First-principles data

## diamond cubic Si (Fd-3m), Ga on Si's site next to interstitial Fe, charge 0, spin 3/2, about C3v symmetry, nucleus: Si with 3 Si at 2.35 to 2.39 Å, 1 Ga at 2.44 Å and 1 Fe at 2.69 Å, 2.69 Å from the atom with the most spin, mean of 3 alike
HSE results
remark: the isotropic part lacks core polarization
principal ²⁹Si hyperfine value (smallest in size): -7.46 MHz
principal ²⁹Si hyperfine value (middle in size): -8.24 MHz
principal ²⁹Si hyperfine value (largest in size): -11.0 MHz